| Compound | Space group | Case | Method | Constant-relaxation-time thermoelectric power for 10²⁰ electrons/cm³ at 600 K [uV/K] | Electron m*_cond at n = 10²⁰ cm⁻³ and 600 K [mₑ] | Fermi surface complexity factor at 600 K for an electron concentration of 10²⁰ cm⁻³ | Peak thermoelectric power factor (PF) for electrons at 600 K with a constant relaxation time of 10 fs [μW/(cm K²)] | n-type PF_max (best axis, 600 K, τ = 10 fs) [μW/(cm K²)] | Ratio of the maximum n-type power factor along the best axis to the worst-axis power factor at the same carrier concentration and 600 K |
|---|---|---|---|---|---|---|---|---|---|
| ZnAg2GeTe4 | No. 82 | temperature: 600, bands: hse06, doping: 20 | Boltzmann transport at a constant relaxation time (r2SCAN's bands fitted to HSE06's, with spin-orbit coupling) | -136 | 0.38 | 1.8 | 13.7 | 17.5 | 3.8 |
| ZnCdGe2P4 | No. 82 | temperature: 600, bands: hse06, doping: 20 | Boltzmann transport at a constant relaxation time (r2SCAN's bands fitted to HSE06's, with spin-orbit coupling) | -176 | 0.33 | 4.1 | 54.1 | 62.5 | 1.5 |
| chalcopyrite zinc silicon arsenide | - | temperature: 600, bands: hse06, doping: 20 | Boltzmann transport at a constant relaxation time (r2SCAN's bands fitted to HSE06's, with spin-orbit coupling) | -211 | 0.37 | 5.4 | 58.0 | 58.6 | 1.0 |
| Zn2Si2SbAs3 | No. 5 | temperature: 600, bands: hse06, doping: 20 | Boltzmann transport at a constant relaxation time (r2SCAN's bands fitted to HSE06's, with spin-orbit coupling) | -175 | 0.33 | 3.9 | 43.8 | 45.0 | 1.0 |